First-principles data

Calculations on Ag vacancy in K2AgSb3O9 (space group Pn-3) (in the growth that favours it most) with r2SCAN with HSE06 band edges (remark: further charges may be stable) yield an E_form (E_F at midgap) of 0.68 eV.
Calculations on a Mn substitutional on Cu (Mn(Cu)) in 3R-AlCuO₂ with DD-RSH-CAM yield a charge-state transition level (0/+1) referenced to the VBM of 2.77 eV and a donor ionization energy (0/+1) of 1.56 eV.
Calculations on a La substitutional on Sr (La(Sr)) in Ga₂O₄Sr (space group P2₁/c) (crystallographic site 4e at (0.2, 0.15, 0.2), synthesis conditions most favoring the defect) with r2SCAN with HSE06 band edges yield an E_form at the VBM (q = +1) of -3.16 eV and an E_form at the VBM (q = 0) of 1.33 eV.
With r2SCAN+rVV10 with HSE06 band edges, we obtain for a Mg substitutional on Al (Mg(Al)) in AlBaGaTe₄ (space group P4/nbm) an acceptor ionization energy (-1/0) of 0.10 eV and a charge-state transition level (-1/0) under the CBM of 1.57 eV.
Calculations on Ce at the Bi position in tetradymite (Bi₂STe₂) (space group R3̄m) (in the growth that favours it most) with r2SCAN+rVV10 with HSE06 band edges (remark: further charges may be stable) yield an E_form (E_F at midgap) of 0.96 eV.
Calculations on the (010) face of alpha-IrV (terminated by half a plane of V, with Ir beneath) with r²SCAN yield a workfunction of 4.03 eV.
Calculations on the (001) face of trirutile Fe₂O₆Te (FeO₂-terminated, with TeO₂ beneath) with r2SCAN+U yield an on-site magnetic moment μ of the outermost Fe atoms of 3.78 μB.
With r2SCAN+rVV10, we obtain for Ni₂PdTe₆ (space group P3̄1m) an exfoliation energy of 36.3 meV Å⁻², an E_exfol/atom of 161 meV per atom, an exfoliation energy relative to a lower-energy bulk stacking of 36.7 meV Å⁻², a monolayer DOS at E_F of 0.50 per eV per atom and a monolayer WF of 4.58 eV.
With HSE06, we obtain for Eu on Cu's site in Tl3Cu3Ta2S8 (space group C2) (site 4c at 0.13 0.25 0.68) a charge-state transition level (0/+1) referenced to the VBM of 2.45 eV and a donor ionization energy (0/+1) of 0.17 eV.
With r²SCAN, we obtain for Mg on Si's site next to S on O's site in alpha-quartz SiO2 (space group P3221) (remark: the host may rearrange around Mg_Si(0)) a binding energy E_b (Mg(Si)⁰ + S(O)⁰ ⇌ (Mg(Si)–S(O))⁰, energy cost of separating the pair) of 3.61 eV.
With PBE0, we obtain for the N-N pair (N(O)–N(O)) in baddeleyite (O₂Zr) (remark: N_O–N_O(+6) may not be converged) a binding energy E_b (N(O)⁺² + N(O)⁺⁴ ⇌ (N(O)–N(O))⁺⁶, energy cost of separating the pair) of 1.64 eV.
With r2SCAN with HSE06 band edges, we obtain for antisite Si on the Mg sublattice (Si(Mg)) in chalcopyrite MgP₂Si (remark: further charges may be stable) a N_unpaired (q = +2) of 0.00, a N_unpaired (q = +1) of 1 and a N_unpaired (q = 0) of 0.00.